Calculated properties

Compound, Space group, Case, Theory, Remark, Result
B2 Cr1 V1, "Amm2, #38", "neutral vacant B site (site 2 of 2), calculated in a cell of 28 atoms", r2SCAN, -, density of states N(E) averaged over approximately E_F ± 0.4 eV 0.451 states/eV per atom
Ti5TaAl6, Cmmm, -, HSE06, -, density of states N(E) averaged over approximately E_F ± 0.4 eV 0.512 states/eV per atom
ordered La4As2.5P0.5, "I-4, #82", "substitutional Zr on the La site (9-fold site), 1/16 substitution", MS0, -, density of states N(E) averaged over approximately E_F ± 0.4 eV 0.778 states/eV per atom
C1 Ge1 Si6, "Cmm2, #35", -, BLYP, -, density of states N(E) averaged over approximately E_F ± 0.4 eV 0.062 states/eV per atom
Zr2NbSnS6Te2, Cm, -, rev-vdW-DF2, -, density of states N(E) averaged over approximately E_F ± 0.4 eV 0.299 states/eV per atom; energy relative to the composition-weighted average of ZrSnS3Te and ZrNbS3Te in their P3m1 forms -2.759 meV atom⁻¹
Ga2 Y1 Zn2, "I4/mmm, #139", "substitutional La on the Y site, 20% La doping", r2SCAN, "doubtful: differences from other cells or methods may come from unequal k-meshes, smearings or other settings", density of states N(E) averaged over approximately E_F ± 0.4 eV 0.259 states/eV per atom
Ru4 Sc1 V3, "P4/mmm, #123", -, r²SCAN+rVV10, -, density of states N(E) averaged over approximately E_F ± 0.4 eV 1.149 states/eV per atom
Cu4 Hf3 Si2, "P-62m, #189", "neutral vacant Si site, calculated in a cell of 27 atoms", r²SCAN+SOC, -, density of states N(E) averaged over approximately E_F ± 0.4 eV 0.439 states/eV per atom
Sc4C2SbTe, P-6m2, "neutral Sb-on-Sc antisite (site 2 of 2), 32-atom cell", HSE06, -, density of states N(E) averaged over approximately E_F ± 0.4 eV 0.268 states/eV per atom
BaIrRhSi2, I-4m2, "neutral Rh vacancy, 25-atom cell", PBEsol, -, density of states N(E) averaged over approximately E_F ± 0.4 eV 0.320 states/eV per atom
Mo3 S1 Te7 Ti1, "Pm, #6", "substitutional Br on the Te site (site 1 of 7), 1/14 substitution", TASK, -, density of states N(E) averaged over approximately E_F ± 0.4 eV 0.514 states/eV per atom
As4 Ti4 Zr3, "Immm, #71", "substitutional Ge on the As site (8-fold site), 8.33% Ge doping", optB88-vdW, -, density of states N(E) averaged over approximately E_F ± 0.4 eV 0.743 states/eV per atom
Hf4Co7Ge6, Im-3m, -, OFR2, -, density of states N(E) averaged over approximately E_F ± 0.4 eV 0.515 states/eV per atom
Al3 Pt1 Si2 Y3, "P-62m, #189", "neutral vacant Y site, calculated in a cell of 27 atoms", TM, -, density of states N(E) averaged over approximately E_F ± 0.4 eV 0.338 states/eV per atom
Fe2RhAu, P4/mmm, "neutral Fe-on-Rh antisite, 32-atom cell", TM, -, density of states N(E) averaged over approximately E_F ± 0.4 eV 0.773 states/eV per atom; degree of spin polarisation around E_F -42.85 %; total spin moment per cell 55.39 Bohr magnetons; largest atomic spin magnetic moment 2.936 Bohr magnetons
Au1 Ca4 Ga3, "Pmm2, #25", "neutral vacant Ca site (next to 4 Au and 3 Ga), calculated in a cell of 32 atoms", PBEsol, -, density of states N(E) averaged over approximately E_F ± 0.4 eV 0.578 states/eV per atom
S5 Se3 V1 W3, "P3m1, #156", -, r2SCAN, -, density of states N(E) averaged over approximately E_F ± 0.4 eV 0.110 states/eV per atom; degree of spin polarisation around E_F -38.90 %; largest atomic spin magnetic moment 0.963 Bohr magnetons
Sc4Co3Zn, P4/mmm, -, r²SCAN+rVV10, -, density of states N(E) averaged over approximately E_F ± 0.4 eV 0.509 states/eV per atom; degree of spin polarisation around E_F 15.88 %; largest atomic spin magnetic moment 1.192 Bohr magnetons
Al4 Ta1 Ti1, "Cmcm, #63", "substitutional Sc on the Ti site, 1/6 substitution", HSE06, -, density of states N(E) averaged over approximately E_F ± 0.4 eV 0.311 states/eV per atom
Ge2 La5 Te1, "Fmmm, #69", -, PBEsol, -, density of states N(E) averaged over approximately E_F ± 0.4 eV 1.153 states/eV per atom
Ag1 Ca2 Co1 Cu1 O2 S2, "I-4m2, #119", -, r2SCAN, "doubtful: the average over energy may be far from the value at the Fermi level itself, and can even change the other way", density of states N(E) averaged over approximately E_F ± 0.4 eV 0.158 states/eV per atom
Ir1 Ru5 W2, "I4/mmm, #139", "substitutional Pt on the Ir site, 1/4 substitution", r2SCAN, -, density of states N(E) averaged over approximately E_F ± 0.4 eV 0.733 states/eV per atom
Ge2 Hf1 Ta1 V2, "P4mm, #99", "substitutional Sc on the Hf site, 1/4 substitution", HISS, -, density of states N(E) averaged over approximately E_F ± 0.4 eV 0.286 states/eV per atom
Ca2Cu3ZnGa4, P-4m2, "Sn substituting for Ga (site 3 of 3), 1 in 16", BEEF-vdW, -, density of states N(E) averaged over approximately E_F ± 0.4 eV 0.410 states/eV per atom